DFT results

DFT-PBEsol run on polar orthorhombic (Pca21) ZrO2 with Ba on 6.25% of the cation sites and W on 6.25% of the cation sites, stress-free, one quasi-random Zr28Ba2W2O64 cell, single domain, axis 1 the long one and 3 along the polarization as counted from fluorite (remark: not checked against measurements; functionals disagree widely) finished: piezoelectric constant e33 = -2.64 C/m²
r2SCAN+rVV10 run on O-substituted monolayer MoS2 (0.7 S replaced per nm², 2 O per replaced S), periodic surface cell, 1.40 nm² in area finished: shift of the vacuum level from the unmodified surface (against the potential deep in the slab) = 0.35 eV
r2SCAN+rVV10//PBE0-D3(BJ) run on gas-phase reaction SiCl2(CH3)2 → SiCl(CH2)(CH3) + HCl (remark: not checked against measurements) finished: reaction enthalpy at 298 K = 335.5 kJ/mol
RPBE//rev-vdW-DF2 run on adsorbed Ir(CH2CHCH2)(CO)3 on the Si-terminated (011) facet of IrSi (axes chosen so that b < a < c) (remark: the same calculation in rev-vdW-DF2 missed its lab check on binding energies) finished: harmonic free energy of adsorption at 10 Pa (200 °C) = 0.63 eV, harmonic free energy of adsorption at 10 Pa (300 °C) = 0.96 eV, harmonic free energy of adsorption at 10 Pa (400 °C) = 1.30 eV
B2GP-PLYP-D3(BJ)//ωB97X-D3(BJ) run on gaseous ZrCl(OMe), name: chloro(methoxo)zirconium (remark: not checked against measurements; a ground state's spin is unsure; not a one-electron transition, so may not be a spectrum's first strong band) finished: vertical ionization energy = 6.76 eV
DFT-r2SCAN run on alpha-Si3N4 [P31c, trigonal], lanthanum atom occupying a silicon lattice site, Wyckoff 6c, CN = 4 (N), d_avg = 1.74 Å (remark: this charge state isn't settled) finished: distance from the La atom to its nearest neighbour, N (charge -1) = 2.33 Å, displacement of the La atom from the lattice site (charge -1) = 2.22 Å, distance from the La atom to its nearest neighbour, N (charge -2) = 2.41 Å, displacement of the La atom from the lattice site (charge -2) = 2.26 Å
DFT-r2SCAN run on amorphous InGaZnO4 of low density (5.24 g/cm³), O atom (of a hydroxyl; neighbours Zn at 1.97 Å (which has 5 O), In at 2.14 Å (6 O); H at 0.978 Å; 0.98 Å from the defect) at interstitial H (charge -1; as a hydroxyl; nearest metals Zn at 2.5 Å, In at 2.7 Å, In at 2.9 Å, Zn at 3.0 Å and In at 3.4 Å) (remark: not checked against measurements; a learned potential made the glass; the structure isn't a minimum in HSE06; it may ionize in a larger cell; metals trap two of the electrons, and in HSE06 such forms are almost never as stable as charge +1; without the cell's charged background, about 0.2 eV higher per unit of positive charge; with the core hole its sign may differ) finished: initial-state O 1s binding-energy shift (relative to its element's mean in the defect-free film) = -0.48 eV, initial-state O 1s binding-energy shift (relative to the same atom without the defect) = -0.21 eV
DFT-r2SCAN run on amorphous In-Ga-Zn oxide (In:Ga:Zn = 4:2:3), 11 O atoms (those within 4 Å of the defect) at an O vacancy (charge +2; the missing O was bonded to 2 In, 1 Ga and 1 Zn; nearest metals In at 2.0 Å, Zn at 2.3 Å, Ga at 2.3 Å, In at 2.7 Å and In at 3.4 Å) (remark: not checked against measurements; a learned potential made the glass; the structure isn't a minimum in HSE06; without the cell's charged background, about 0.2 eV higher per unit of positive charge) finished: mean initial-state O 1s binding-energy shift (relative to the same atoms without the defect) = 0.21 eV
ωB97X-D3(BJ) run on post-reaction complex of the gas-phase protolysis Rh(CH2CHCH2)3 + CH3OH → Rh(CH2CHCH2)2(CH3O) + CH3CHCH2, total electron spin 0 finished: entropy at 298 K and 1 bar relative to the separated reactants = -161.9 J/(mol K), total Hirshfeld charge on the first reactant's atoms = 0.32 e
LC-ωPBE-D3(BJ)/SMD//B3LYP-D4 run on the aqueous cleavage of the Ge-F bond of [GeF5-F]²⁻ by OH⁻, 3 further explicit waters, etchant at 1 mol/L, dissociative path (remark: this method missed its lab check; the change with temperature is unreliable; continuum solvation is poor at so high a charge; rough, as its top isn't a saddle) finished: log10 of the Eyring rate per bond in s⁻¹ (80 °C, 1 mol/L of etchant) = -10.2
ωB97M-V//PBE0-D3(BJ) run on gas-phase reaction MnBr3 → MnBr2 + Br finished: bond dissociation enthalpy at 298 K = 95.1 kJ/mol, Gibbs energy of reaction at 298 K and 1 bar = 64 kJ/mol, Gibbs energy of reaction at 500 K and 1 bar = 42 kJ/mol, Gibbs energy of reaction at 700 K and 1 bar = 20 kJ/mol
PBE0-D3(BJ) run on the gas-phase reaction SeH(nPr) → SeH2 + propene finished: magnitude of the transition state's imaginary frequency = 1685 cm-1, C-H distance in the transition state (breaking bond) = 1.282 Å, Se-C distance in the transition state (breaking bond) = 2.811 Å, Se-H distance in the transition state (forming bond) = 1.956 Å
PBE0-D3(BJ) run on gaseous Ir(MeCp)(chd), chd: 1,3-cyclohexadiene finished: shortest Ir-C distance (centre to ligand) = 2.104 Å, longest Ir-C distance (centre to ligand) = 2.252 Å, intrinsic atomic orbital charge on the central Ir = 0.76 e, Bader charge on the central Ir = 0.54 e
DFT-r2SCAN run on strontium-doped ZrO2 in the polar Pca2_1 phase, Sr on 3.12% of cation sites with compensating V_O on 1.56% of O sites, (001) epitaxial film, biaxial strain of -1%, alloy modelled by one Zr31SrO63 SQS, spatially uniform switching by oxygen transit through the metal planes, via Pbcm (remark: not checked against measurements) finished: switching barrier = 137.6 meV per formula unit, energy of the reversed state relative to the start, with the dopants left in place = -0.1 meV per formula unit, spontaneous polarization (half the charge switched along c) = 64.6 μC/cm²
one-shot HSE06 on r2SCAN+rVV10 orbitals and geometries run on a free-standing (100) film of 6 cation layers cut from monoclinic (P21/c) ZrO2, at -3% biaxial strain, bare (remark: this method missed its lab check; the k-mesh can miss a band edge) finished: ionisation energy (from the bulk band edge, mean of both faces) = 8.43 eV
DFT-r2SCAN run on diamond cubic Si [Fd-3m, cubic], defect pair of the carbon interstitial and a substitutional boron impurity, charge +1, C3v symmetry, atom: the defect's C, with 1 B and 3 Si as neighbours (remark: the structure may be metastable in r2SCAN) finished: on-site force constant (stiffest axis, with all other atoms held) = 41.4 eV/Å², on-site force constant (middle axis, with all other atoms held) = 9.23 eV/Å², on-site force constant (softest axis, with all other atoms held) = 8.62 eV/Å²